Calculated properties

formula & space group & case & functional & remark & result & experiment \\
\hline
Bi4 Si1 Te7 & P$\bar{3}$m1, trigonal & - & r²SCAN+rVV10 & - & ΔH$_{f}$ -0.17 eV atom⁻¹ & - \\
Al31VO48 & R3 & - & r2SCAN & the magnetic order is undecided & highest magnetic moment on any atom 1.49 μB; μ$_{0M}$ 0.03 T; energy change from FM to the most stable non-FM ordering 0.0 meV per magnetic atom & - \\
AgCdAlTe3 & Cm & - & r²SCAN+rVV10 & - & ΔH$_{f}$ -0.42 eV atom⁻¹ & - \\
La1 Pd2 Sb2 & P4/nmm, tetragonal & - & r2SCAN & - & ΔH$_{f}$ -0.95 eV atom⁻¹ & - \\
Ca2 Ga15 Mg2 (10$\bar{1}$1) & R$\bar{3}$m, rhombohedral & - & r2SCAN & perhaps lowered by a distortion & surface energy σ 0.54 J m-2 & - \\
Sc1 Si7 Zr16 & I422, tetragonal & - & r2SCAN & - & shear modulus 73 GPa; elastic modulus (E) 183 GPa & - \\
Ag8Cd16PtAl7O32 & Cm & - & r2SCAN & - & atomic volume 13.9 Å3/atom & - \\
Bi7 Cu16 O32 Ta1 & C2, monoclinic & - & r²SCAN+U & - & shear modulus 53 GPa; elastic modulus (E) 142 GPa & - \\
In4 Se8 Sn1 & R3m, rhombohedral & - & r²SCAN+rVV10 & - & magnetization M 0.00 μB per atom & - \\
YCr8Ti7F48 & P-1 & - & r²SCAN+U & - & bulk modulus K 30 GPa & - \\
Ir2 Si2 Th1 (102) & P4/nmm, tetragonal & - & r2SCAN & - & E$_{vac}$ − E$_{F}$ 4.48 eV & - \\
Mg1 O6 W2 & Pmn2$_{1}$, orthorhombic & - & r²SCAN+U & - & ΔH$_{f}$ -2.27 eV atom⁻¹ & - \\
Bi2 Na1 Pb1 & Cmm2, orthorhombic & - & r2SCAN & - & ΔH$_{f}$ -0.17 eV atom⁻¹ & - \\
TmHfN2 & P4/mmm & - & r2SCAN & - & ΔH$_{f}$ -2.01 eV atom⁻¹ & - \\
Hf2 N3 Ti1 (001) & I4/mmm, tetragonal & - & r2SCAN & - & E$_{vac}$ − E$_{F}$ 2.15 eV & - \\
Ag2 S2 Se1 Si1 & Cmc2$_{1}$, orthorhombic & neutral missing silver atom, silver chemical potential at its upper limit & r²SCAN+rVV10 & - & formation energy E$_{f}$ 0.67 eV & - \\
RbAlO2 & Fd-3m & - & r²SCAN+rVV10 & - & crystal density 3.74 g cm⁻³; formation energy ΔE$_{cp}$ relative to the most competing phases 27 meV per atom; cohesive energy (E$_{coh}$) 5.38 eV atom⁻¹ & - \\
La15 Ni8 O32 & Cm, monoclinic & gallium at an interstitial site & r2SCAN & with the framework broken & binding energy of a single interstitial Ga atom 2.38 eV & - \\
B4 ZnO & - & - & DD-RSH-CAM with spin-orbit coupling & - & theoretical E$_{gap}$ 3.90 eV & band gap = 3.2 eV (wurtzite) \\
Ga1 S3 Sc4 & I4/mmm, tetragonal & - & r²SCAN+rVV10 & - & magnetization M 0.00 μB per atom & - \\
spinel MgGa$_{2}$O$_{4}$ & - & - & r2SCAN & - & crystal density 5.22 g cm⁻³; formation energy ΔE$_{cp}$ relative to the most competing phases 20 meV per atom; cohesive energy (E$_{coh}$) 5.05 eV atom⁻¹ & density = 5.298 g/cm³ (spinel, X-ray density) \\
fluorite-type CoSi$_{2}$ & Fm$\bar{3}$m, cubic & native silicon interstitial & r2SCAN & with one Co atom pushed out of its site & volume occupied by a single inserted Si atom 15.1 Å^3 & - \\
Ba1 Hf1 N2 & P4/nmm, tetragonal & - & the Wannier-Mott model (on r²SCAN's masses and permittivity) & by the Wannier-Mott model & theoretical excitonic binding energy entering the optical bandgap 0.06 eV & - \\
Cr3Si-type Nb$_{3}$Si (310) & - & - & r2SCAN & - & surface energy σ 2.28 J m-2 & - \\